{"formula": "MnCo6Al5", "sg": "Cmmm", "xc": "DFT-r2SCAN", "lattice vibrational free energy at 50 K [meV per atom]": 50, "lattice vibrational free energy at 100 K [meV per atom]": 49, "lattice vibrational free energy at 200 K [meV per atom]": 40, "lattice vibrational free energy at 298 K [meV per atom]": 22, "lattice vibrational free energy at 600 K [meV per atom]": -74, "lattice vibrational free energy at 1000 K [meV per atom]": -258}
{"formula": "BiTeO4", "sg": "C2", "case": "at 300 K", "xc": "DFT-r2SCAN", "median phonon MFP for thermal transport [nm]": 4.0, "median heat-carrier speed [km s⁻¹]": 1.6, "median lifetime of the phonons responsible for heat conduction [ps]": 3.0}
{"formula": "Ca2PtO4", "sg": "Pbam", "xc": "DFT-r2SCAN", "frequency of the strongest IR mode [cm-1]": 459, "highest infrared intensity among the vibrational modes [km/mol]": 1449, "sum of IR intensities [km/mol]": 4173, "highest LO frequency of the IR-active modes [cm-1]": 630}
{"formula": "CuIn2PSe2", "sg": "I-4m2", "case": "at 300 K", "xc": "r²SCAN+rVV10", "phonon frequency at 50% of cumulative κ_lat (grain size 100 nm) [cm-1]": 50, "phonon frequency at 90% of cumulative κ_lat (grain size 100 nm) [cm-1]": 98}